Simulation summary

| Crystal | Space group | Case | Method | Integrated spin magnetization in the atom's Voronoi volume [electrons] | s-orbital spin population in the atom's PAW sphere [electrons] | p-projected spin magnetization within the atom's PAW sphere [electrons] | d-projected spin magnetization within the atom's PAW sphere [electrons] |
|---|---|---|---|---|---|---|---|
| monoclinic hafnium dioxide | P21/c | F–Sc defect pair (F_O–Sc_Hf), charge -1, spin 1/2, on the O site with 3 Hf at a mean 2.08 Å, about C1 symmetry, nucleus: Hf with 6 O at 2.07 to 2.28 Å and 1 F at 2.19 Å, with the most spin | DFT-HSE06 | 0.278 | 0.002 | 0.003 | 0.244 |